Calculated properties

Formula & Symmetry & System & Theory & Distance between I and its nearest neighbor Al in the 0 charge state [angstrom] & Displacement of I from the lattice site in charge state 0 [angstrom] \\
\hline
Al4 As1 Sb3 & #215 & I-on-Sb substitution (I_Sb), chemically ordered alloy & DD-RSH-CAM & 2.79 & 0.06 \\